[rVV10] Ge2STe3 (space group #8), keeping the Si2STe3 lattice: lowest ω_opt(Γ) (< 0 if imaginary) = 46.80 cm⁻¹